Compound & Case & Functional & Remark & NQCC C_Q for ²H [MHz] & Asymmetry η$_Q$ of the quadrupole coupling tensor \\
\hline
InGaZnO$_4$ with an amorphous structure & H atom (neighbours Ga at 1.61 Å (which has 4 O), In at 1.98 Å (5 O); nearest O at 2.45 and 2.50 Å) at an O vacancy holding one H (charge -1; as H on metal; the missing O was bonded to 2 In, 1 Ga and 1 Zn; nearest metals In at 2.1 Å, Ga at 2.1 Å, Zn at 2.2 Å, In at 2.3 Å and Zn at 3.3 Å) & LAK on r2SCAN geometries & such values missed their lab check, which had only other elements; a learned potential made the glass; it may ionize in a larger cell; metals trap two of the electrons, and in HSE06 such forms are almost never as stable as charge +1 & 0.065 & 0.51 \\